Simulation summary

compound & symmetry & theory & calculated minimum direct band gap [eV] \\
\hline
Al3As2Sb & Imm2 & DD-RSH-CAM & 1.744 \\